Computed values

compound; symmetry; case; theory; remark; result
MgCd3S4; P3m1; Zn substituting for Cd (site 1 of 3), 1 in 12; HSE06; -; "calculated max. energy gap near E_F 2.582 eV; calculated highest occupied to lowest unoccupied eigenvalue gap 2.582 eV"
YbCu₂; P6₃/mmc; -; r²SCAN; doubtful; a 5.174 Å
TaMn3; P3m1; neutral Ta vacancy (next to 12 Mn and 4 Ta), 36-atom cell; SOGGA; "not the ground state; doubtful"; largest on-site spin moment 3.251 μ_B
La₅Ru₃Ga₂; I2₁3; In on the Ga site, 1 out of 8; N12; doubtful: it includes the strain energy of another functional's geometry; energy of substitution 0.52 eV
BaPtAuBiSb; P2₁/m; -; r²SCAN+SOC; doubtful: it includes the strain energy of another functional's geometry; ΔE_f -0.72 eV atom⁻¹
LuScMnFe₃C₄; C2; -; HSE06; -; ΔE_f 0.27 eV atom⁻¹
ScZrTaO6; P42nm; (100) surface, 9.6 Å film; HISS+SOC; -; electron affinity χ 3.50 eV
Co6Ge2Si; P-62m; -; r²SCAN+rVV10; -; ΔE_f -0.08 eV atom⁻¹
PtPd₃Ni₄Si₈; Pm; neutral Si vacancy defect (site 5 of 6), 32-atom supercell, referenced to the pure elements; PET-MAD-S 1.6 (machine-learned potential); -; energy of formation 1.22 eV
tantalum dioxyfluoride (TaO₂F); Imma; neutral Ta vacancy defect, 32-atom supercell, referenced to the pure elements; LDA; doubtful: it includes the strain energy of another functional's geometry; energy of formation 16.52 eV
BaBi₄O₆Cl₂; I4/mmm; Br on the Cl site, 1 out of 4; rVV10; -; energy of substitution 0.27 eV
NiAs-type aluminium phosphide; P6₃/mmc; Fe on the Al site, 1 out of 18; r²SCAN; -; "density of states within about 0.4 eV of the Fermi energy 0.192 states/eV per atom; spin polarisation of the electronic states near the Fermi level -3.91 %; total spin moment per cell 2.897 μ_B; largest on-site spin moment 2.824 μ_B"
TiIrP; P6̄2m; (101̄0) slab, film thickness 21.5 Å; vdW-DF2; doubtful: it includes the strain energy of another functional's geometry; specific surface energy 1.60 J m⁻²
Sr₂Au₄InGa₃; P4̄m2; neutral Au vacancy defect (site 3 of 3), supercell of 30 atoms; GGA-PBEsol; -; density of states within about 0.4 eV of the Fermi energy 0.461 states/eV per atom
IrNi₅; P6̄2m; -; LDA; -; "density of states within about 0.2 eV of the Fermi energy 1.675 states/eV per atom; spin polarisation of the electronic states near the Fermi level -49.95 %; largest on-site spin moment 0.691 μ_B"
Ti₂Ge; P6₃/mmc; (101̄0) slab, film thickness 11.6 Å; LDA; -; work function φ 4.16 eV
W₂Al; P3̄m1; (112̄0) slab, film thickness 11.1 Å; GGA-PBEsol; -; density of states within about 0.2 eV of the Fermi energy 0.602 states/eV per atom
wurtz-stannite Ag₂CdSiS₄; -; As on the S site (site 1 of 3), 1 out of 16; TPSSh; -; "calculated highest occupied to lowest unoccupied eigenvalue gap 0.710 eV; total spin moment per cell 0.999 μ_B; largest on-site spin moment 0.285 μ_B"
Ba₃CaGe₂O₈; P3̄m1; Cl on the O site (2-fold site), 1 out of 16; HSE06; -; "calculated max. energy gap near E_F 2.645 eV; calculated highest occupied to lowest unoccupied eigenvalue gap 1.757 eV; total spin moment per cell 1 μ_B; largest on-site spin moment 0.307 μ_B"
LaAuGe; -; (112̄0) slab, ~9 Å thick, indexed on the ordered crystal's axes, outermost Au replaced by Cu; HSE06; -; density of states within about 0.2 eV of the Fermi energy 0.395 states/eV per atom
Ge5SSe3Te; R3m; (11-20) surface, 5.9 Å film; BLYP; -; ionisation energy 4.84 eV
SnGe₂Si₃N₈; Pm; In on the Ge site (site 1 of 2), 1 out of 4; r²SCAN; -; "total spin moment per cell 0.999 μ_B; largest on-site spin moment 0.354 μ_B"
Y₂Rh₃Si; P6₃/mmc; -; r²SCAN; -; "a 5.536 Å; lattice parameter c 7.780 Å; volumetric mass density 8.277 g/cm^3; mean NN distance 2.640 Å; shortest interatomic distance 2.513 Å"
Mg₂Pb₃S₃Se₂; Cm; neutral Pb vacancy defect (site 2 of 3), 30-atom supercell, referenced to the pure elements; HSE06; doubtful: it includes the strain energy of another functional's geometry; energy of formation 2.49 eV